DD-PBE0 on HSE06 geometries predicts that Ru on Zr's site in monoclinic ZrO2 (P21/c) (charge +2, spin 1, about C1 symmetry, nucleus: Ru with 7 O at 1.84 to 2.15 Å, part of the defect and with the most spin) (remark: not checked against measurements; the ground state is unsure) has a ¹⁰¹Ru quadrupole coupling constant C<sub>Q</sub> of 110 MHz. HSE gives Ru on C's site in C (Fd-3m) (charge -1, spin 1/2, about C3v symmetry, nucleus: Ru with 12 C at 1.81 to 2.58 Å, part of the defect and with the most spin) (remark: not checked against measurements) a ¹⁰¹Ru quadrupole coupling constant C<sub>Q</sub> of -331 MHz and an electric field gradient asymmetry parameter of 0.00. DD-PBE0 on HSE06 geometries gives a ruthenium dopant on a titanium site in rutile TiO<sub>2</sub> (No. 136) (charge +2, spin 1, about C2 symmetry, nucleus: Ru with 6 O at 1.80 to 2.07 Å, part of the defect and with the most spin) (remark: not checked against measurements) a ¹⁰¹Ru quadrupole coupling constant C<sub>Q</sub> of 134 MHz.